First-principles data

Formula  Space group  Theory  σ$_{abs}$/V for a small spherical nanoparticle in water at λ = 400–700 nm [μm²/μm³]  σ$_{abs}$/V for a small spherical nanoparticle in water at λ = 700–1350 nm [μm²/μm³]
Y$_{3}$Mg$_{3}$PtZn$_{2}$  #189  r2SCAN  28  5.7
Zr$_{4}$NiGa$_{3}$  #25  r2SCAN  18  6.7